Calculated properties

Calculations on the etch step (*O)2SiF2 + COF2(g) → (*O)SiF3 + *OCOF (COF2 breaking the Si-O back bond; once the site has reacted with 1 HF) on amorphous SiO₂ surface bearing 4.1 OH per square nanometer (Si site with initial bond lengths Si-F 1.57, 1.58 Å and Si-O 1.59, 1.61 Å, breaking the 1.61 Å bond, 1.45 nm² cell) with transition-state theory on HSE06-D3(BJ)//r2SCAN+rVV10 (remark: r2SCAN+rVV10 missed its lab check on barriers; one patch of a glass that a learned potential made; one site of one small amorphous model; the surface is metastable, as it has a lower form) yield a log10 of the forward rate per vacant site (s⁻¹) from the gas at a reactant partial pressure of 1 Torr and 25 °C of -26.9, a log10 of the forward rate per vacant site (s⁻¹) from the gas at a reactant partial pressure of 1 Torr and 250 °C of -15.2, a log10 of the forward rate per vacant site (s⁻¹) from the gas at a reactant partial pressure of 1 Torr and 600 °C of -8.8, a log10(k/s⁻¹) for barrier crossing from the adsorbed state at 25 °C of -24.0, a log10(k/s⁻¹) for barrier crossing from the adsorbed state at 250 °C of -9.0 and a log10(k/s⁻¹) for barrier crossing from the adsorbed state at 600 °C of -1.0.